Computed values

| formula | method | remark | result |
|---|---|---|---|
| rhombohedral BiFeO₃(112̄0) with a tetragonal BaSrTi₂O₆(100) [perovskite (110)] overlayer | r2SCAN+rVV10 with HSE06 band edges | - | valence band step from BiFeO₃ to BaSrTi₂O₆ -0.337 eV; conduction band step from BiFeO₃ to BaSrTi₂O₆ -0.412 eV |
| monoclinic ZrO₂(110) with a TiO₂(100) [P4₂/mnm] overlayer | r2SCAN+rVV10 with HSE06 band edges | - | valence band step from ZrO₂ to TiO₂ -0.188 eV; conduction band step from ZrO₂ to TiO₂ -2.01 eV |
| hexagonal WSe₂(0001) with a rock-salt KH(100) overlayer | r2SCAN+rVV10 with HSE06 band edges | - | valence band step from WSe₂ to KH 0.166 eV; conduction band step from WSe₂ to KH 3.26 eV |
| tetragonal Ba₄Sb₂O(101) with a trigonal SrZn₂As₂(101̄1) overlayer | r2SCAN+rVV10 with HSE06 band edges | - | valence band step from Ba₄Sb₂O to SrZn₂As₂ 0.0431 eV; conduction band step from Ba₄Sb₂O to SrZn₂As₂ 0.175 eV |
| rhombohedral SrZrN₂(101̄4) with an orthorhombic Ca₂Sn(100) overlayer | r2SCAN+rVV10 with HSE06 band edges | - | valence band step from SrZrN₂ to Ca₂Sn 1.79 eV; conduction band step from SrZrN₂ to Ca₂Sn 1.02 eV |
| C2/c SrSiO3(10-1) on Cmcm Al2TiO5(011) | r2SCAN+rVV10 with HSE06 band edges | - | valence band step from Al₂TiO₅ to SrSiO₃ -0.588 eV; conduction band step from Al₂TiO₅ to SrSiO₃ 1.15 eV |
| cubic TiPtSn(110) with a tetragonal ZrO₂(100) overlayer | r2SCAN+rVV10 with HSE06 band edges | - | valence band step from TiPtSn to ZrO₂ -3.85 eV; conduction band step from TiPtSn to ZrO₂ 0.640 eV |
| Pnma Sb2Se3(100) on Cmce BaB2Se6(001) | r2SCAN+rVV10 with HSE06 band edges | - | valence band step from BaB₂Se₆ to Sb₂Se₃ 0.576 eV; conduction band step from BaB₂Se₆ to Sb₂Se₃ -0.673 eV |
| pyrite-type RuSe₂(100) with a SnSe(010) [Cmcm] overlayer | r2SCAN+rVV10 with HSE06 band edges | - | valence band step from RuSe₂ to SnSe 0.892 eV; conduction band step from RuSe₂ to SnSe 0.156 eV |
| rhombohedral RbSmO₂(0001) with an orthorhombic SiSe₂(010) overlayer | r2SCAN+rVV10 with HSE06 band edges | 4f levels left out | valence band step from RbSmO₂ to SiSe₂ -1.87 eV; conduction band step from RbSmO₂ to SiSe₂ -4.09 eV |
| cubic GaAs(110) with a trigonal SrMg₂Sb₂(0001) overlayer, fit 3 | r2SCAN+rVV10 with HSE06 band edges | - | valence band step from GaAs to SrMg₂Sb₂ 0.267 eV; conduction band step from GaAs to SrMg₂Sb₂ 0.256 eV |
| F-43m AlAs(110) on Cmcm Sr2Ta2O7(010) | r2SCAN+rVV10 with HSE06 band edges | - | valence band step from Sr₂Ta₂O₇ to AlAs 3.86 eV; conduction band step from Sr₂Ta₂O₇ to AlAs 1.48 eV |